DFT results

Pt_2 cluster on the clean MgO(100) surface, prior to any reaction with the substrate
functional: r²SCAN+rVV10
remark: this method missed its lab check
energy of the heaped or upright form less the flat-lying form: -0.01 eV

amorphous SiO2 with 4.1 OH per nm², reaction [C4H9O3P]H* + Hf(NEtMe)4 → [C4H9O3P]Hf(NEtMe)3* + HNEtMe (Hf(NEtMe)4 = tetrakis(ethylmethylamido)hafnium) at a full inhibitor layer of butylphosphonic acid (bound by BuPO3H2 + OH* → PC4H10O3* + H2O; 3.4 per nm²), 1.45 nm² cell, gas at 10 Pa
functional: transition-state theory on ωB97M-V//r²SCAN+rVV10
remark: not checked against measurements; from a constrained structure, not a true saddle; one patch of a glass that a learned potential made; the slab has a lower form; the top may be a constrained point on the way into the layer; with estimated vibrations
Arrhenius parameter Ea for the rate constant from the adsorbed state at 250 °C: 0.45 eV
log10 of the rate constant from the adsorbed state in s⁻¹ at 250 °C: 4.7
log10 of the reactive sticking probability at 250 °C: -6.1

Co at the Σ5 (310)[001] symmetric tilt grain boundary in fcc Cu, substituting for Cu, 2.47 solute atoms per nm²
functional: r²SCAN + Landauer transport
remark: this method missed its lab check on pure metals' clean boundaries; the functionals differ widely on the added resistance; what a magnetic solute adds depends strongly on the functional; may not be converged
spin-up RA product: 0.298 fΩ m²
specific resistance, ↓ spin channel only: 0.337 fΩ m²

Si (silicon), C–Te complex (C_Si–Te_Si), charge 0, atom: Si with 3 Si at 2.32 to 2.35 Å and 1 Te at 2.58 Å, 2.6 Å from the defect
functional: r²SCAN ΔSCF
remark: such values missed their lab check; one k-point can split like atoms by about 0.3 eV; the frozen core may make Si's shifts 10 to 20% too large
Si 2p core-electron binding energy shift (ΔCEBE) relative to the pristine lattice: 0.48 eV
initial-state contribution to the Si 2p core-level shift relative to the perfect crystal: 0.57 eV
screening contribution to the Si 2p binding-energy shift with respect to the pristine crystal: -0.09 eV

low-density non-crystalline InGaZnO₄ (mass density 5.24 g/cm³), In atom (bonded to 5 O at 2.05 to 2.17 Å), quenched structure 7, no defects
functional: HSE06 on r²SCAN geometries
remark: such values missed their lab check, which had only other elements; a learned potential made the glass
C_Q(¹¹⁵In): 216 MHz

the aqueous cleavage of the Si-Ge bond of SiHF2-GeH3 (a cluster model of SiGe) by HF2⁻, 3 further explicit waters, etchant at 1 mol/L, associative path
functional: B3LYP-D4/C-PCM
remark: this method missed its lab check; ωB97M-V's barriers for Ge and SiGe are far above those from measured etch rates
G(top) − G(bottom) at 25 °C for the two points that set the ωB97M-V barrier: 50.7 kJ/mol

gaseous Sb(SiMe3)2, name: bis(trimethylsilyl)antimony
functional: binary-encounter-Bethe (BEB) theory on Hartree-Fock orbitals with an ωB97M-V threshold
remark: not checked against measurements
σ_max (total electron-impact ionization): 29.3 Å²
electron energy E_max at peak ionization cross section: 64 eV

bare (100) face of TiN, Zr atom (bonded to 4 N, and to N of the surface) of intact adsorbed Zr(NMe2)4, coverage = 0.86/nm2
functional: r²SCAN ΔSCF on r²SCAN+rVV10 geometries
remark: its lab check passed, but had no case like this; its calibration, in a metal, may not carry over; less sure for a transition metal in a compound
binding energy Eb of the zirconium 3d5/2 level with respect to the Fermi energy after calibration to one experimental line: 180.46 eV

Mo(110) with one threefold-site O atom per two top-layer Mo atoms (2×1 periodicity), C atom (bonded to H, O and C, and to 2 Mo of the surface) of intact adsorbed MeCHO, coverage = 0.89/nm2
functional: r²SCAN on r²SCAN+rVV10 geometries
C Bader charge (ground state): 0.18 e
final-state Bader charge of C, including the core-hole charge: -0.65 e
gain in QTAIM electron population of the adsorbate due to the core hole (exaggerates the charge transfer): 0.74

cubic C (carbon) [Fd3̄m], Fe in an interstitial position, net charge: -1, unpaired electrons: 1, free-carrier scattering omitted
functional: r²SCAN + T-matrix and Boltzmann transport
remark: this method missed its lab check on dopants that give free carriers; leaves out scattering by the defect's spin or reorientation; rough, as it's largely extrapolated to long waves; rough, as its spin state depends on the k-points
kL (300 K, defect conc. 1e21 cm⁻³): 57.8 W/(m K)

Pca2₁ ZrO₂ with 6.25% Ce on the cation sites, (001) film, -3% biaxial strain, one Zr₃₀Ce₂O₆₄ SQS
functional: DFT-LDA
remark: not checked against measurements
mean static dielectric constant at fixed strain: 24.4
film k value (static, out-of-plane, fixed strain): 27.8
average high-frequency dielectric constant ε∞: 5.67
clamped static relative permittivity along a (long axis): 20.4
low-frequency dielectric constant along [010], clamped cell: 25.0
κ along the polar axis c (static, fixed strain): 27.8

amorphous HfSiO4, reaction Hf-O + H2O → Hf-OH + H-O of one molecule with one Hf-O bond, at one 2.1 Å bond picked for a low transition state, with the attacked Hf bonded to 5 O, and the leaving O to 3 Hf at angles of 97° and 108° to the bond
functional: r²SCAN on r²SCAN+rVV10 geometries
remark: barely checked against measurements; a learned potential made the glass; probably about 0.2 eV too low, to judge by coupled cluster on molecules; the search is unsure in glasses with a metal; the attacked bond doesn't fully break
saddle-point energy (isolated molecule + pristine glass taken as zero): -0.57 eV
ETS − E(lowest state of the molecule beside the bond): 0.47 eV

amorphous In-Zn oxide (In:Zn = 1:3), Zn atom (bonded to 4 O; 1.74 Å from the defect) at an O vacancy (charge +2; the missing O was bonded to 1 In and 3 Zn; nearest metals Zn at 1.7 Å, In at 2.0 Å, Zn at 2.6 Å, Zn at 3.1 Å and Zn at 3.2 Å)
functional: HSE06 on r²SCAN geometries
remark: such values missed their lab check; a learned potential made the glass
⁶⁷Zn quadrupolar coupling constant C_Q: 14.6 MHz

In-Ga-Zn oxide (amorphous, 10:1:1 metal atomic ratio), O atom (bonded to 4 In; 3.95 Å from the defect) at interstitial H (charge +1; as a hydroxyl; nearest metals Zn at 2.4 Å, In at 2.6 Å, Ga at 2.6 Å, In at 2.7 Å and In at 2.8 Å)
functional: r2SCAN meta-GGA
remark: such values missed their lab check; a learned potential made the glass
¹⁷O quadrupole coupling constant (C_Q): 2.82 MHz
asymmetry parameter of the nuclear quadrupole interaction: 0.68

amorphous Si3N4 with 4.3 F and 4.3 NH per nm², band of the bend of NH bonded to two Si (the lower in wavenumber of 2 such; one mode per cell), 1.2 nm² supercell
functional: rev-vdW-DF2
remark: such values missed their lab check in r2SCAN+rVV10; one small patch, and a learned potential made the glass
ω_harm: 1000 1/cm

indium gallium oxide (amorphous, 3 In per 1 Ga), O atom (bonded to 2 In and 1 Ga; 2.97 Å from the defect) at interstitial H (charge -1; as H on metal; nearest metals In at 1.8 Å, In at 2.0 Å, Ga at 2.8 Å, In at 3.0 Å and Ga at 3.7 Å)
functional: LAK on r²SCAN geometries
remark: such values missed their lab check; a learned potential made the glass; usually not the lowest form at this charge
¹⁷O quadrupole coupling constant (C_Q): 5.41 MHz